Computed values

Sc₇O₆N₂ (Cmcm); DFT-r2SCAN; volumetric mass density: 4.36 g/cm³; decomposition energy (negative if stable): 42 meV atom⁻¹; cohesion energy: 6.80 eV atom⁻¹; density of states at the Fermi level: 0.22 per eV per atom
ruthenium diboride (P6₃/mmc), (101̄0) surface, slab: large; learned potential, on a structure that it relaxed and DFT didn't; adsorption energy of H₂O predicted by a machine-learned interatomic potential on its own optimized structure, with no DFT optimization: -0.81 eV; adsorption energy of NH₃ predicted by a machine-learned interatomic potential on its own optimized structure, with no DFT optimization: -1.76 eV; MLIP adsorption energy difference (H₂O minus NH₃) on an MLIP-relaxed structure without DFT relaxation: 0.95 eV
Fe₃Pd (Fm3̄m), (111) surface; DFT-r2SCAN; E_surf: 2.22 J m⁻²
Zn₁₁SnTe₈Se₄ (P1); r2SCAN+rVV10; net spin moment: 0.00 μB/atom
Ti₃Cd₂Al (P4mm); DFT-r2SCAN; volume per atom: 17.9 Å^3/atom
Na₂CuSb (Cmcm); r2SCAN+rVV10; net spin moment: 0.00 μB/atom
Cs₂Ni₁₅Ir₃In₁₆Sb₄ (R3m); r2SCAN+rVV10; formation enthalpy: -0.22 eV atom⁻¹
Mo7Si15O41(BO3)(PO4) (P1); r2SCAN+U (remark: the magnetic order is undecided); largest atom-resolved magnetic moment: 1.08 μ_B; magnetisation μ0M: 0.14 T; E(lowest non-FM order) − E(FM): -6.6 meV per magnetic atom
Ba₂ScInTe₅ (Cmc2₁); r2SCAN+rVV10; volume per atom: 35.3 Å^3/atom
Ti₉Zn₈N₆ (P3̄), spin polarization neglected; DFT-r2SCAN; calculated bandgap: 0.00 eV
Dy₂O₂(CN₂) (P3̄m1); DFT-r2SCAN; formation enthalpy: -2.43 eV atom⁻¹
Sr₂CaZnGaAsO₄ (P2₁/m); DFT-HSE06; calculated bandgap: 1.02 eV
Zr4Mn3Fe3Co2 (R-3m), (01-18) surface; DFT-r2SCAN; E_surf: 2.31 J m⁻²
Sr₅Ti₄TaN₁₀ (P4/n); DFT-r2SCAN; net spin moment: 0.00 μB/atom
Ti₂Pt₃AuAl₁₄ (P4mm), point defect Heᵢ; DFT-r2SCAN (remark: in a cell of 40 atoms); binding energy (BE) of one additional He atom: -1.21 eV; V(host + one He atom) − V(host): 3.7 Å³
NiAg₄Sn₄ (P6̄m2), (112̄0) surface, spin polarization neglected; DFT-r2SCAN; E_surf: 0.73 J m⁻²
ordered Sn₀.₀₂₅Ge₀.₆₂₅Si₀.₃₅ (P4̄), (120) surface; DFT-r2SCAN; E_surf: 1.35 J m⁻²
V₂Ag₆C (P3̄m1), (0001) surface; PET-MAD; E_ads(H₂O, molecular) (MLIP energies and geometries): -0.26 eV
NaSiBO₄ (P1); DFT-HSE06; calculated minimum direct band gap: 7.57 eV
LiMgSn2Ta3WO16 (P-421m); DFT-r2SCAN; volumetric mass density: 7.50 g/cm³
SrBeF4 (I41/a); DFT-r2SCAN; net spin moment: 0.00 μB/atom
Cs₂NaVTe₄ (Fddd); DFT-HSE06; calculated bandgap: 1.57 eV
Mo2SiC (P63/mmc), (20-21) surface; DFT-r2SCAN; E_surf: 1.52 J m⁻²
Tc3C (P-6m2), slab: large; DFT-r2SCAN; nitrogen adsorption energy minus oxygen adsorption energy with the r2SCAN meta-GGA functional: -0.30 eV
CsSr2LaRu4Ir4Si4As4 (P4/mmm); DFT-r2SCAN; B0: 85 GPa
MnGa₆ (P2₁/m), (101̄) surface; DFT-r2SCAN; E_surf: 0.70 J m⁻²
Pt₃AgSn₄ (P3̄m1), (101̄2) surface; DFT-r2SCAN; electron work function: 4.52 eV
Mn8Fe3H22 (P-43m); DFT-r2SCAN; volumetric mass density: 4.41 g/cm³; decomposition energy (negative if stable): 49 meV atom⁻¹; cohesion energy: 2.81 eV atom⁻¹
In3PS3 (Pmn21); a search for surface states (r2SCAN+rVV10) (remark: may differ on a face or cut of like energy); surface band gap (semilocal DFT): 1.16 eV
MnAl₂O₅ (C2/c); DFT-HSE06; calculated minimum direct band gap: 3.17 eV
LiCaMgSiN₃ (C2/m); DFT-r2SCAN; volumetric mass density: 2.91 g/cm³; decomposition energy (negative if stable): 3 meV atom⁻¹; cohesion energy: 4.69 eV atom⁻¹
C15 ZrCo2 (Fd-3m); DFT-r2SCAN; largest atom-resolved magnetic moment: 1.39 μ_B; magnetisation μ0M: 0.56 T; absolute spin polarisation at the Fermi level: 33 %; E(lowest non-FM order) − E(FM): 47 meV per magnetic atom